crystal & space group & theory & remark & result \\
\hline
DyCuO3 & Pnma & r2SCAN+U+rVV10 & 4f moments left out & largest atomic moment 0.85 μB; magnetisation 0.00 T \\
MgZn4O5 & P3m1 & r2SCAN & - & lattice thermal conductivity along a at 300 K by the Boltzmann equation in r2SCAN 35.78 W/(m K); lattice thermal conductivity along b at 300 K by the Boltzmann equation in r2SCAN 35.78 W/(m K); lattice thermal conductivity along c at 300 K by the Boltzmann equation in r2SCAN 19.00 W/(m K); free path beyond which half of the heat is carried at 300 K by the Boltzmann equation in r2SCAN 76.7 nm; mean lattice thermal conductivity with one isotope of each element at 300 K by the Boltzmann equation in r2SCAN 33.07 W/(m K); share of the heat-carrying phonons' scattering that is by four-phonon collisions at 300 K by the Boltzmann equation in r2SCAN 9.1 % \\
Ti2SiC & P63/mmc & r2SCAN with the coupling to phonons & - & Sommerfeld coefficient γ in r2SCAN 4.97 mJ/(mol K²) \\
Y2Zr2N3 & C2/m & linear response in r2SCAN & - & electron-phonon coupling λ 0.39 \\